1. Al₂GaP₃ (P3m1, #156), (112̄0) face, film 5.8 angstroms in thickness: r2SCAN electron affinity 5.03 eV
2. ScInO₃ (C2/m, #12), (001) face, film 19.7 angstroms in thickness: PBEsol electron affinity 3.66 eV